Q: What does harmonic transition-state theory on RPBE//rev-vdW-DF2 give for the elementary step *Mo((CH3)3CN)(N(CH3)2) → *Mo(N(CH3)2) + *(CH3)3CN over Mo(321)?
A: The 300 °C reverse rate constant per site at unit coverages, log10(k/s⁻¹) is 5.6.

Q: What does harmonic transition-state theory on optB88-vdW//rev-vdW-DF2 give for the reaction Al(CH3)3Cl* → Al(CH3)2Cl* + CH3* on Ru(0001) (remark: the same calculation in rev-vdW-DF2 missed its lab check on barriers; the path may not begin at the reactant's pose; only an estimate, as no saddle converged; further bonds break past the saddle)?
A: The 300 °C reverse rate constant per site at unit coverages, log10(k/s⁻¹) is 3.1.